oxygen vacancy in amorphous In–Ga–Zn–O (In:Ga:Zn = 2:1:2) (161-atom sample no. 1) was studied in r2SCAN meta-GGA (remark: a learned potential made the glass; not checked against measurements), where its mean ΔE over all O sites (local relaxation only, reference: most stable form found), charge +2 equals 1.86 eV. oxygen vacancy in amorphous In–Ga–Zn–O (In:Ga:Zn = 1:1:2) (162-atom sample no. 4) was studied in r2SCAN meta-GGA (remark: a learned potential made the glass; not checked against measurements), where its mean ΔE over all O sites (local relaxation only, reference: most stable form found), charge +2 equals 1.54 eV.